Calculated properties

formula	space group	functional	remark	mixing enthalpy with respect to Fm3̄m LiF and Fm3̄m LiCl [meV atom⁻¹]
Li₄Cl₃F	Pm3̄m, No. 221	r2SCAN+D3(BJ)-ATM	doubtful: the cell and its end members may not have kept one structure	124.8
Li4ClF3	Pm-3m	DFT-LDA	doubtful: the cell and its end members may not have kept one structure	186.1
Li2ClF	P4/mmm	DFT (PBEsol)	-	170.3